Simulation summary

When an ordered monolayer of the carboxylic acid C12H24O2 (R-COOH → RCOO* + ½ H2, R = undecyl) on bare Cu(111) (4.55 molecules per nm², 1 per cell) is calculated with r2SCAN+rVV10 on rev-vdW-DF2 geometries (remark: this kind of calculation missed its lab check; such changes were mostly too negative), the change in work function on coating is -1.12 eV.
When an ordered monolayer of the amine C4H11N (R-NH2 → RNH2*, R = butyl) on unmodified HfO2(-111) in the monoclinic phase (4.58 molecules/nm², 2 per cell) is calculated with BEEF-vdW on rev-vdW-DF2 geometries (remark: this kind of calculation missed its lab check; such changes were mostly too negative), the change in work function on coating (the step in the vacuum level, with no band bending) is -2.63 eV.
We ran optB88-vdW on rev-vdW-DF2 geometries on an ordered monolayer of the aminosilane C22H49NSi (O-H* + R-SiMe2(NMe2) → O-SiMe2R* + HNMe2, R = octadecyl) on α-Al2O3(0001) hydroxylated to 15.3 bridge-bonded OH per nm² (2.04 molecules/nm², 2 per cell) (remark: this kind of calculation missed its lab check; such changes were mostly too negative) and found that its change in work function on coating (the step in the vacuum level, with no band bending) is 0.35 eV.